Simulation summary

crystal  symmetry  case  method  remark  r$_{min}$(K–As), charge state q = -2 [Å]  magnitude of the K displacement from its lattice site for defect charge -2 [Å]
CuAu-ordered GaAlAs2  P-4m2  K on Ga's site, an ordered alloy  hybrid DFT (HSE06)  this charge state isn't settled  2.90  0.86